At the DFT-PBEsol level, Tl$_{2}$CaF$_{4}$ in I4/mmm shows an electron effective mass of 0.51 electron masses.